DFT results

At the DLPNO-CCSD(T)/CBS//B3LYP-D4 plus ωB97M-V/SMD solvation level, the OH⁻-induced splitting of the Si–N bond of the water-solvated silicon nitride cluster Si(NH2)2F-NHSiH3 (1 further explicit water, etchant at 1 mol/L, associative path) (remark: this method missed its lab check; in ωB97M-V/SMD it lies below a neighboring minimum, so is no barrier from that side; with so few waters the separated reactants lie too high, so the etchant seems too reactive) shows a Gibbs free energy of the second transition state (H transfer) relative to the separated reactants at 25 °C of 17.5 kJ mol⁻¹ and a Gibbs free energy of TS3 (Si-N bond cleavage and H transfer) relative to the separated reactants at 25 °C of 18.8 kJ mol⁻¹.

According to LC-ωPBE-D3(BJ)/SMD//B3LYP-D4, the breaking of the germanium-germanium bond in GeHF2-GeH3 (a molecular model of germanium) by the HF2⁻ ion in water (3 further explicit waters, etchant at 1 mol/L, associative path) (remark: this method missed its lab check; in ωB97M-V/SMD it lies below a neighboring minimum, so is no barrier from that side) has a ΔG(isolated reactants → TS2) at 25 °C (Ge-F formation and 2 H transfers in TS2) of 63.5 kJ mol⁻¹.

At the ωB97M-V/SMD//B3LYP-D4 level, SiF3–CH3 + F⁻(aq) (Si–C cleavage, low-k OSG cluster model) (no further explicit waters, etchant at 1 mol/L, associative path) (remark: this method missed its lab check; no saddle was found, so a constrained structure stands in for it; with so few waters the separated reactants lie too high, so the etchant seems too reactive) shows a Gibbs energy of the second transition state relative to the separated reactants (Si-C breaks, 25 °C) of 161.4 kJ/mol.

At the PBE0-D3(BJ)/SMD//B3LYP-D4 level, the wet-etch step in which aqueous HF and H3O⁺ together break the Ge-O bond of the SiGe oxide model Ge(OH)3-OSiH3 (3 further explicit waters, etchant at 1 mol/L, its parts already together, associative path) (remark: this method missed its lab check; in ωB97M-V/SMD it lies below a neighboring minimum, so is no barrier from that side) shows a Gibbs free energy of the second transition state (H transfer) relative to the separated reactants at 25 °C of 23.6 kJ mol⁻¹.

According to r2SCAN-D4/SMD//B3LYP-D4, hydrolysis of the Si–O bond in the SiO2 cluster model Si(OH)F2-OSiH3 by H2O in aqueous solution (3 further explicit waters, in pure water, associative path) (remark: this method missed its lab check; in ωB97M-V/SMD it lies below a neighboring minimum, so is no barrier from that side) has a Gibbs free energy of the second transition state (H transfer) relative to the separated reactants at 25 °C of 14.9 kJ mol⁻¹.

According to ωB97M-V/C-PCM//B3LYP-D4, OH⁻-induced splitting of Si(GeH3)2F-GeH3 (SiGe model cluster) at its Si–Ge bond under aqueous conditions (3 further explicit waters, etchant at 1 mol/L, associative path) (remark: this method missed its lab check; no saddle was found, so a constrained structure stands in for it) has a relative free energy of TS2 at 25 °C (Si-Ge cleavage, separated reactants taken as zero) of -19.2 kJ mol⁻¹.

According to r2SCAN-D4/SMD//B3LYP-D4, In2O3 etching by aqueous HF2⁻ plus NH4⁺ (cluster In(OH)2(H2O)-OIn(OH)2(H2O), In-O bond broken) (3 further explicit waters, etchant at 1 mol/L, its parts already together, a path on which the metal first binds the new group) (remark: this method missed its lab check; no saddle was found, so a constrained structure stands in for it; in ωB97M-V/SMD it lies below a neighboring minimum, so is no barrier from that side; includes the metal's uptake of water; the metal may hold too few waters; forms with a further bridge, which can be much lower, were left out) has a relative free energy of TS2 at 25 °C (In-O cleavage, separated reactants taken as zero) of -48.3 kJ mol⁻¹.

According to LC-ωPBE-D3(BJ)/SMD//B3LYP-D4, the aqueous cleavage of the Si-N bond of Si(OH)3-N(SiH3)2 (a cluster model of silicon nitride) by HO2⁻ (keeping its O-O bond) (3 further explicit waters, etchant at 1 mol/L, associative path) (remark: this method missed its lab check; in ωB97M-V/SMD it lies below a neighboring minimum, so is no barrier from that side) has a Gibbs free energy of the second transition state (H transfer) relative to the separated reactants at 25 °C of 47.6 kJ mol⁻¹ and a Gibbs energy ΔG of the Si–N bond-breaking transition state TS3 at 25 °C referenced to infinitely separated reactants of 55.5 kJ mol⁻¹.